r²SCAN+rVV10 run on CaLiBr3 (P21/m) finished: shortest Li–Br bond length = 2.49 Å, shortest Ca–Br bond length = 2.87 Å
r²SCAN+rVV10 run on PuNa2Cl5 (Cmcm) finished: magnetic moment = 0.62 μB per atom
r²SCAN+rVV10 run on Tl2CS3 (C2/c) finished: energy separation between the two highest valence bands = 0.00 eV
r²SCAN+rVV10 shifted to the HSE06 gap run on ZnGdRbS3 (Cmcm) finished: refractive index along the a axis at 589 nm = 2.31, refractive index at 589 nm for light polarized along b = 2.18, refractive index for 589 nm light polarised parallel to the c-axis = 2.32